crystal, space group, case, measured, method, result
C4H4TlI3N2, "P-1, no. 2", uniaxial strain ε = -1.5% along [010], -, PBE0+SOC, computed band gap 3.37 eV
Cs3RhH6, "Fm-3m, no. 225", -, -, DD-RSH-CAM, computed smallest direct gap 5.723 eV
Ba2ULi2S5, "C2/m, no. 12", -, -, PET-OMat-S+D3(BJ) (machine-learned potential), shear modulus (Hill average) 26.17 GPa; Young's modulus (Hill average) 65.69 GPa; Poisson's ratio (Hill average) 0.255; longitudinal speed of sound in a polycrystal 4.051 km/s; transverse speed of sound in a polycrystal 2.323 km/s; elastic Debye temperature 268.2 K
hawleyite (CdS), -, shear strain of +2.25% between the [110] and [001] directions, "unstrained CdS (wurtzite, zincblende): hole mass 0.8 m_e (300 K)", PBEsol, hole mass (harmonic mean over directions) 0.291 m_e; energy relative to the unstrained cell 1.026 meV/atom; shear stress 0.592 GPa
In2SnP, "P63/mmc, no. 194", -, -, MACE-MPA-0 (machine-learned potential), shear modulus (Hill average) 14.89 GPa; Young's modulus (Hill average) 40.37 GPa; elastic constant C11 65.30 GPa; elastic constant C12 39.37 GPa; elastic constant C13 35.63 GPa; elastic constant C33 67.22 GPa
FeCo6Pt7, C2/m, +3% biaxial strain in the (001) plane, -, PBEsol, volume 13.4 Å³ per atom
SrCaNi8Sn4, I422, "+2.4% biaxial strain in the (110) plane, other dimensions held", -, PBEsol, "density of states within about 0.4 eV of the Fermi level 0.776 states/eV per atom; energy relative to the unstrained cell 14.35 meV/atom; mean in-plane stress, positive in tension 5.667 GPa"
Nb5Mn, "P4/mmm, no. 123", "uniaxial strain ∥ [100]: +2%, transverse dimensions constant", -, r2SCAN, "density of states within about 0.2 eV of the Fermi level 0.961 states/eV per atom; energy relative to the unstrained cell 5.733 meV/atom; uniaxial stress, positive in tension 5.463 GPa"